Calculated properties

Q: What does rev-vdW-DF2 give for CCHC adsorbed on Rh(211) precovered with 19.7 O per nm² (1.07 nm² cell) (remark: the surface itself rearranges; the layer rearranges into a higher form than its reference, and a lower one may exist; may include a further rebuilding of the surface)?
A: The minimum adsorbate–surface C–Rh distance is 1.95 Å, the C–C bond distance in the adsorbate is 1.43 Å and the C–H bond length in the adsorbate is 1.10 Å.